Within HSE06, phosphorus substituting for arsenic (site 3 of 3) in In8As7Sb [R3] (1 in every 14 substituted) (remark: doubtful: the k-points may have missed a band edge, or a crossing of bands) is found to have a theoretical ε(lowest unoccupied) − ε(highest occupied) of 0.039 eV. InGa3P2As2 [R3m] was studied in PBEsol, where its theoretical ε(lowest unoccupied) − ε(highest occupied) equals 0.183 eV. P substituting for Mg (site 1 of 2) in beta-MgMoO4 [C2/m] (25% P) was studied in LDA, where its theoretical ε(lowest unoccupied) − ε(highest occupied) equals 0.302 eV. Rh substituting for Ag in AgAlO2 [Pna21] (1 in 8) was studied in r²SCAN0, where its theoretical ε(lowest unoccupied) − ε(highest occupied) equals 2.042 eV, its total spin moment ms of the cell equals 2 μ_B and its maximum local spin moment equals 1.601 μ_B. Chromium substituting for germanium in stannite-type copper zinc germanium selenide (1 in every 4 substituted) was studied in GAM, where its theoretical ε(lowest unoccupied) − ε(highest occupied) equals 0.000 eV. Within r²SCAN+rVV10, WMo2S5Te [P3m1] is found to have a theoretical ε(lowest unoccupied) − ε(highest occupied) of 0.047 eV. Within r²SCAN+rVV10, lead substituting for germanium (site 3 of 3) in K2Cu3Ge5O14 [P-1] (1 in every 5 substituted) is found to have a theoretical ε(lowest unoccupied) − ε(highest occupied) of 1.049 eV. Within LDA, Ag2HgGeS3Te [Cm] is found to have a theoretical ε(lowest unoccupied) − ε(highest occupied) of 0.000 eV. Within optB88-vdW, manganese substituting for chromium in CrF5 (chromium pentafluoride) [Pbcm] (1 in every 4 substituted) is found to have a theoretical ε(lowest unoccupied) − ε(highest occupied) of 0.000 eV. O substituting for N in Ga6NP2As3 [Pm] (1 in 4) was studied in PBEsol, where its theoretical ε(lowest unoccupied) − ε(highest occupied) equals 0.000 eV. Within rVV10, In6Si6PTe17 [Cm] is found to have a theoretical ε(lowest unoccupied) − ε(highest occupied) of 0.000 eV. A neutral Sn vacancy in Fe3GaSn2 [P6/mmm] (36-atom cell) was studied in PBEsol, where its theoretical ε(lowest unoccupied) − ε(highest occupied) equals 0.000 eV. Within HSE06, germanium substituting for arsenic in Al3P2As [P3m1] (1 in every 4 substituted) is found to have a theoretical ε(lowest unoccupied) − ε(highest occupied) of 0.000 eV. Within PBEsol, manganese substituting for rhodium in KRhTe2 [R-3m] (1 in every 7 substituted) is found to have a theoretical ε(lowest unoccupied) − ε(highest occupied) of 0.000 eV. Within MS0, Mn2CoAl [F-43m] is found to have a theoretical ε(lowest unoccupied) − ε(highest occupied) of 0.000 eV. Bismuth substituting for tin (site 3 of 3) in TiSn3S4Se4 [Pm] (1 in every 6 substituted) was studied in r²SCAN+D3(BJ), where its theoretical ε(lowest unoccupied) − ε(highest occupied) equals 0.000 eV.